DFT results

r2SCAN+rVV10 run on SiO2(101) (α-cristobalite, single SiOH: 4.9 nm⁻²), C atom (in C3H9O4Si; bonded to 3 H and Si) of the adsorbed product of the step O-SiMe2(OMe)* + O3 → O-SiMe(OMe)(OOOMe)* (earlier: SiMe2(OMe)2 binds at O-H and loses OMe as MeOH), adsorption density 0.61 nm⁻² (remark: the product may have lower forms) finished: C–H bond length = 1.09 Å, C–Si bond length = 1.84 Å, Δz above the uppermost heavy atom of the adsorbate-free surface = 2.3 Å